Hg3ZnS2Cl4 (P63mc): calculated and measured properties

Band gap. Calculations give 2.80 eV with r2SCAN. Measurements give 2.65 eV (optical gap, hexagonal).